Simulation summary

LDA+U run on orthorhombic U₂O₂Cl₅ (Cmmm) (remark: doubtful) finished: density of states within about 0.2 eV of the Fermi level = 0.494 states/eV per atom, spin polarisation near the Fermi level = 100 %
HSE06 hybrid DFT run on tetragonal Co₂UP₂ (P4/nmm) finished: density of states within about 0.2 eV of the Fermi level = 0.257 states/eV per atom, spin polarisation near the Fermi level = 15.16 %, largest spin moment on one atom = 1.837 μB
r2SCAN meta-GGA run on orthorhombic Ni₃RuGe₂Si₂ (Amm2) finished: density of states within about 0.2 eV of the Fermi level = 0.187 states/eV per atom
HSE06 hybrid DFT run on tetragonal AlTaTi₂ (P4/mmm) finished: density of states within about 0.2 eV of the Fermi level = 0.680 states/eV per atom, mean Fermi velocity = 4.639 10⁵ m/s
DFT (PBEsol) run on Ni2AgCu5 (C2/m), +3% uniaxial strain along [001] finished: density of states within about 0.2 eV of the Fermi level = 0.559 states/eV per atom, largest spin moment on one atom = 0.000 μB, energy relative to the unstrained cell = 5.338 meV/atom, uniaxial stress, positive in tension = 4.950 GPa
HSE03 run on rhombohedral Ga₄NiRu₂Y (R-3m) finished: density of states within about 0.2 eV of the Fermi level = 0.386 states/eV per atom
r2SCAN meta-GGA run on tetragonal WNb₅ (P4/mmm) finished: density of states within about 0.2 eV of the Fermi level = 1.176 states/eV per atom
HSE06 hybrid DFT run on cubic ZnPd₂Li (Fm-3m) finished: density of states within about 0.2 eV of the Fermi level = 0.142 states/eV per atom